Simulation summary

crystal & symmetry & case & theory & remark & result \\
\hline
amorphous multicomponent oxide with In, Ga and Zn cations in a mole ratio of 4:1:1 & - & 14 O atoms (those within 4 Å of the defect) at an O vacancy holding one H (charge -1; as H on metal; the missing O was bonded to 2 In, 1 Ga and 1 Zn; nearest metals In at 1.7 Å, Ga at 1.8 Å, Zn at 2.3 Å, In at 2.5 Å and Zn at 3.8 Å) & r²SCAN & not checked against measurements; a learned potential made the glass; metals trap two of the electrons, and in HSE06 such forms are almost never as stable as charge +1; without the cell's charged background, about 0.2 eV higher per unit of positive charge & mean initial-state chemical shift in O 1s binding energy with respect to the same sites in the defect-free host 0.01 eV \\
conversion of adsorbed H$_{2}$O and adsorbed fluorine into adsorbed HF and adsorbed OH on Pt(111) & - & - & r²SCAN+rVV10//rev-vdW-DF2 & the same calculation in rev-vdW-DF2 missed its lab check; a lower minimum lies just before the saddle; the saddle is mainly another motion than the bond's breaking; the top lies below the separated reactants or products & E$_{act}$ vs. separately adsorbed reactants -0.09 eV \\
an O vacancy near the interface of HfO2/SiO2 on Si(110) & - & 0.5 Å into the amorphous SiO2 from interface 1, the upper (110) face of Si against SiO2, total charge 0, reaction: Si-Si + H2O → Si-OH + H-Si & r²SCAN & one path at one site in one model; more than one step, with one saddle converged; not checked against measurements & E$_{a}$,fwd 3.01 eV; reverse energy barrier 3.67 eV \\
α-cristobalite SiO2(101) with 4.9 single silanols per nm² & - & band of the rock of CH3 bonded to N (mixed with the antisymmetric deformation of CH3 bonded to N; the highest in wavenumber of 3 such; 3 modes per cell) at the reacting site after the step Ge-O-H* + Hf(NMe2)4 → Ge-O-Hf(NMe2)3* + HNMe2 (earlier: GeCl4 binds at O-H and loses Cl as HCl, then H2O replaces the grafted group's Cl with OH, releasing HCl (three times)), 1.6 nm² cell & r²SCAN+rVV10 & not checked against measurements; the product may have lower forms & IR intensity per cell with the field normal to the surface 18 km/mol \\
monoclinic HfO2 & P21/c & W on Hf's site next to a vacancy of O, charge -2, spin 1, on the O site with 3 Hf at a mean 2.08 Å, about C1 symmetry, nucleus: O with 3 Hf at 2.08 to 2.22 Å and 1 W at 2.18 Å, 2.18 Å from the atom with the most spin & PBEsol on HSE06 geometries & the ground state is unsure & isotropic hyperfine parameter a for ¹⁷O 0.56 MHz; electron–nuclear dipolar coupling constant T for ¹⁷O (A∥ = A$_{iso}$ + 2T) -3.13 MHz; C$_{Q}$(¹⁷O) -1.97 MHz; spin density integrated over the atom's Voronoi cell 0.076 electrons \\
Ge(111) with a monolayer of H (one on each outermost Ge atom) & - & etch step (*Ge)3GeCl + Cl2(g) → (*Ge)2GeCl2 + *GeCl (Cl2 breaking the Ge-Ge back bond), cell area 1.25 nm² & transition-state theory on HSE06-D3(BJ)//r²SCAN+rVV10 with a ωB97M-V cluster correction & r2SCAN+rVV10 missed its lab check on barriers; a lower path may exist & log10(r/s⁻¹) for barrier crossing per vacant site from the gas at 1 Torr and 25 °C -17.5; log10(r/s⁻¹) for barrier crossing per vacant site from the gas at 1 Torr and 250 °C -8.8; log10(r/s⁻¹) for barrier crossing per vacant site from the gas at 1 Torr and 600 °C -4.1; log10(k/s⁻¹) for barrier crossing from the adsorbed state at 25 °C -10.7; log10(k/s⁻¹) for barrier crossing from the adsorbed state at 250 °C -0.8 \\
V_OH defect (one H inside an O vacancy) in a-In-Ga-Mg-O with In:Ga:Mg = 1:1:1 & - & E$_{F}$ at the CBM, chemical potentials referenced to ½O$_{2}$ and ½H$_{2}$ & HSE06 & a learned potential made the glass; not checked against measurements & standard deviation of the site-dependent formation energy for the charge state q = +1 0.40 eV \\
β-Si$_{3}$N$_{4}$(10$\bar{1}$0) surface, modified from bare by replacing 2 N with 3 O (6.0 nm⁻²) & - & recoil ejection of SiO3 from the surface, outward-normal kick to the whole SiO$_{3}$ group incl. shared ligands, 1 Si-O and 3 O-Si bonds to the surface, Si 2.42 Å below the highest atom, 1.32 nm² cell, 0 K & r²SCAN & - & pre-kick Si-O surface-attachment bond length 1.61 Å; mean d_O-Si to the surface prior to the kick 1.63 Å; mean d_Si-O within the group before the kick 1.63 Å; Σq_Bader of the group before the kick -1.63 e; q(Si) of the kicked atom (Bader partitioning, before recoil) 3.24 e; mean Bader charge on the bonded O neighbors before the kick -1.64 e \\